crystal; space group; case; theory; remark; result
amorphous InGaZnO4; -; "H atom (neighbours Ga at 1.59 Å (which has 3 O), Zn at 1.88 Å (3 O); nearest O at 2.64 and 2.76 Å) at an O vacancy with one H 3.5 Å away (charge 0; as H on metal; the missing O was bonded to 1 In, 1 Ga and 2 Zn; the metals nearest to the vacant site are Zn at 1.6 Å, Ga at 2.1 Å, Zn at 2.2 Å, Zn at 2.2 Å and Zn at 3.6 Å)"; LAK on r2SCAN geometries; "a learned potential made the glass; this form is never the stable one in HSE06"; spin-up minus spin-down s-electron count in the atomic PAW sphere 0.001 electrons
bare Pd(111) following bromine adsorption, 5.1 × 10¹⁴ cm⁻² Br added; -; removal of one surface atom as Pd(g), simulation cell with a 0.79 nm² cross-section parallel to the surface; rev-vdW-DF2//r2SCAN+rVV10; "not checked against measurements; an upper bound; its electronic state is in doubt; r2SCAN+rVV10's magnetism here may be an artefact"; energy required for removal at the least strongly held site found, any ligands being taken from the surface 4.65 eV
Si0.5Ge0.5(100)-(2×1) with one H on each dimer atom, then H replaced by Cl at 4.9 per nm²; -; recoil ejection of SiCl from the surface, T = 0 K, supercell area 1.22 nm², outward normal recoil of the whole SiCl species, with its Si atom 2.03 Å deeper than the topmost atom and 3 Si–Ge bonds to the surface; HSE06 on r2SCAN geometries; not checked against measurements; unrelaxed removal energy of neutral SiCl (all atoms fixed) 5.84 eV
polar orthorhombic (Pca21) ZrO2 with Pr on 6.25% of the cation sites and compensating vacancies on 1.56% of the O sites; -; stress-free, one quasi-random Zr30Pr2O63 cell, lowest unconstrained path found for polarization reversal in 32 formula units; DFT (PBEsol); not checked against measurements; activation barrier for ferroelectric switching 27.3 meV per formula unit
the reaction CH2CHN(CH2)CH2* → CH2CHNCH2* + CH2* on Al-terminated Ni2Al3(10-11); -; -; RPBE//rev-vdW-DF2; -; activation energy from the adsorbed reactant 1.54 eV
amorphous Al2O3 with 7.2 OH per nm²; -; band of the Al-O stretch of OH bonded to Al (one mode per cell) at the reacting site before the step O-H* + SiMe3(NMe2) → O-SiMe3* + HNMe2, 1.1 nm² cell; rev-vdW-DF2; "not checked against measurements; one small patch, and a learned potential made the glass"; I_IR per cell (E ⊥ surface) 27 km/mol
bare Ge(100), with buckled dimers (p(2×2)); -; one impact of a neutral 50 eV Ar atom, incident along the normal, aimed at a point 0.1 Å from the middle of the widest gap between the top atoms, on a line that passes 1.88 Å from Ge 1.6 Å below the top and 0.26 Å from Ge 3.0 Å below the top, slab at 0 K, depths below the host's highest atom, negative above it; r2SCAN molecular dynamics; one trajectory, not a mean; "E_k(slab) after 0.8 fs 0.00 eV; E_k(slab) after 5 fs 0.00 eV; E_k(slab) after 9.2 fs 0.00 eV; E_k(slab) after 13.4 fs 0.00 eV; E_k(slab) after 17.7 fs 0.02 eV; E_k(slab) after 22.1 fs 0.20 eV"
bilayer of GaSe-type Ga2SSe (S-Ga-Ga-Se from the bottom) on SnS2 in AbC BaaB stacking; -; stacking notation starts at the bottom, capitals mark anions, common in-plane lattice imposed on the layers; r2SCAN+rVV10; not checked against measurements; calculated electronic band gap 1.10 eV
gas-phase EI fragmentation ZrCl4(CO) + e⁻ → [ZrCl3(CO)]⁺ + Cl + 2e⁻; -; -; CCSD(T)//ωB97X-D3(BJ); not checked against measurements; thermochemical threshold at 0 K 11.73 eV
fluorinated monoclinic HfO2(-111) surface (18.3 F/nm²); -; "surface Hf atom (bonded to 4 F and O, and to 2 O of the adsorbate; 0.3 Å above the adsorbate-free surface's top heavy atom) beside intact adsorbed Si(OEt)4, adsorbed at an areal density of 0.76/nm²"; r2SCAN ΔSCF on r2SCAN+rVV10 geometries; "its lab check passed, but had no case like this; the surface is metastable, as it has a lower form; a bond of the surface opens; less sure for a transition metal in a compound"; "Hf 4f7/2 binding energy shift relative to the substrate peak 0.85 eV; Hf 4f7/2 initial-state shift vs. the substrate line 0.16 eV; Hf 4f7/2 final-state shift vs. the substrate line 0.69 eV"
amorphous indium gallium zinc oxide with an atomic ratio of In:Ga:Zn = 2:3:1; -; Zn atom (bonded to 4 O at 1.89 to 2.30 Å), pristine, quenched model 5; r2SCAN with semicore states; "such values missed their lab check; a learned potential made the glass"; ⁶⁷Zn NQCC (C_Q) 32.8 MHz
NbSi2; P6222; C migration by the interstitial mechanism, in the fastest direction, within the (001) plane; RPBE + harmonic transition-state theory on rescaled r2SCAN geometries and vibrations; not checked against measurements; "log10 diffusivity (m²/s, T = 100 °C) -18.0; log10 diffusivity (m²/s, T = 400 °C) -12.8; log10 diffusivity (m²/s, T = 800 °C) -10.4; diffusion activation energy Q (from the slope of the Arrhenius plot at 400 °C) 0.87 eV; common logarithm of the diffusion frequency factor D₀ in m²/s at 400 °C -6.3"
α-cristobalite SiO2(101) surface with 4.9 single silanols/nm²; -; "etch step (*O)SiF3 + ClF3(g) → *OClF2 + SiF4(g) (ClF3 breaking the last Si-O back bond; once the site has reacted with 2 HF), computational cell spanning 1.63 nm² in the surface plane"; rev-vdW-DF2//r2SCAN+rVV10; "r2SCAN+rVV10 missed its lab check on barriers; a higher saddle may lie on the way; a lower path may exist; the saddle covers only a later part of the step"; "E_a (from the adsorbed state) 0.76 eV; TS energy relative to isolated reactants 0.26 eV; overall E_a (max. rise from any state to a later one, incl. desorption) 0.76 eV"
Si vacancy near the interface in a HfO2/SiO2/Si0.5Ge0.5(001) stack, Si0.5Ge0.5 strained to Si; -; Si0.5Ge0.5 side of interface 1 (upper (001) face, against SiO2), 7.4 Å deep, coordinated by 4 Si; r2SCAN meta-GGA; "one site in one model; the defect moves or rebonds away from this site; its rebonding leaves an atom further out short of a bond; not converged with the cell's size; the same calculation in HSE06 missed its lab check"; ε(+1/-2) − E_VBM, Si0.5Ge0.5 0.00 eV
α-tin(II) oxide; P4/nmm, #129; O vacancy, total magnetization (μB): 0 for q = +2, 1 for q = +1; HSE06 hybrid DFT; one charge is never the lowest (negative U); "configuration coordinate displacement ΔQ for the +2/+1 transition 4.39 amu^½ Å; maximum ionic displacement between the +2 and +1 charge states 0.23 Å"
adlayer of CH3CH(CH2)CH3 on aluminum-terminated ZrAl3(110) with the D0₂₃ structure; -; 1.47 nm² of surface per periodic cell; rev-vdW-DF2; -; "Φ at 2.7 adsorbates per nm² 4.15 eV; Bader net charge per adsorbed species (mean) at 2.7/nm² -0.75 e; Φ at 3.4 adsorbates per nm² 4.36 eV; Bader net charge per adsorbed species (mean) at 3.4/nm² -0.71 e; Φ at 4.1 adsorbates per nm² 4.39 eV; Bader net charge per adsorbed species (mean) at 4.1/nm² -0.70 e"
interstitial Co in amorphous As2Se3; -; defect charge +1, E_F at mid-gap, mean over cells (lowest-energy site in each); PBEsol on r2SCAN geometries; "not checked against measurements; a learned potential made the glass; the guest binds to a flaw of the glass in some cells; this method may prefer other sites"; "solution energy relative to bulk Co 0.09 eV; solution energy referenced to the isolated Co atom -5.73 eV"
HfSSe (S-Hf-Se from the bottom) on ZrS2 bilayer sliding from AbC AbC to AbC BcA stacking; -; stacking notation starts at the bottom, capitals mark anions, common in-plane lattice imposed on the layers; r2SCAN+rVV10; not checked against measurements; "lattice parameter a 3.682 Å; ε_biax(ZrS2 layer) 0.14 %; biaxial strain imposed on the HfSSe (S-Hf-Se from the bottom) layer -0.14 %; magnitude of the vacuum-level difference across a freestanding HfSSe layer on this lattice 0.052 V; change in the electrostatic potential discontinuity, top-side minus bottom-side vacuum -17.9 mV; switchable 2D polarisation (half the magnitude of the change in vertical dipole per unit area) 0.079 pC/m"
extra In atom at an interstitial site near the amorphous HfO2/amorphous InGaZn4O7 interface; -; 6.0 Å into the amorphous HfO2 from interface 1, bonded to 6 O at charge +3, bonded to 1 Hf + 3 O at charge +1; HSE06 hybrid DFT; "one site in one model; one charge is only metastable; this method missed its lab check; includes rebonding"; configuration coordinate displacement ΔQ for the +3/+1 transition 10.9 amu^½ Å
YAl3N4; Cm; K on Y's site, an ordered alloy; G0W0 from r2SCAN + r2SCAN relaxation energies; "the host's gap may be too narrow; not converged with the cell's size; not checked against measurements"; (-1/-2) CTL above the VBM 1.83 eV
adsorbate-free Mo (110) facet; -; C atom (bonded to O and S, and to 2 Mo of the surface) of intact adsorbed COS, adsorbed at an areal density of 0.89/nm²; RPBE ΔSCF on r2SCAN+rVV10 geometries; "not checked against measurements; partly dissociated, with a bond stretched by over 18%; at best metastable, as a reacted form is lower"; C 1s BE shift (adsorbate-free surface WF added, ref. C bound to O and S in COS gas) -5.73 eV
zirconium; P63/mmc, #194; Mg substitutional; optB86b-vdW on r2SCAN geometries; not checked against measurements; solution energy of Mg relative to bulk Mg 0.13 eV
amorphous In-Ga-O with In:Ga = 2:1; -; "In atom (neighbours O at 2.11, 2.16, 2.32, 2.33 and 2.38 Å; H at 1.85 Å; nearest metal In at 3.28 Å; 1.85 Å from the defect) at interstitial H (charge -1; as H on metal; nearest metals In at 1.8 Å, In at 2.0 Å, In at 2.1 Å, Ga at 3.2 Å and In at 3.5 Å)"; LAK ΔSCF on r2SCAN geometries; "not checked against measurements; a learned potential made the glass; usually not the lowest form at this charge; without the cell's charged background, about 0.2 eV higher per unit of positive charge"; In 3d chemical shift in binding energy, referenced to the average of all In sites in the defect-free film 0.13 eV
amorphous In-Zn-O with In:Zn = 1:2; -; "O atom (bonded to 1 In and 3 Zn; 3.19 Å from the defect) at an O vacancy holding one H (charge +1; as H on metal; the missing O was bonded to 5 Zn; nearest metals Zn at 1.9 Å, Zn at 2.0 Å, Zn at 2.1 Å, Zn at 2.4 Å and Zn at 2.5 Å)"; r2SCAN meta-GGA; "such values missed their lab check; a learned potential made the glass"; "electric quadrupole coupling constant C_Q of the O-17 nucleus 1.46 MHz; asymmetry parameter η of the electric field gradient tensor 0.78"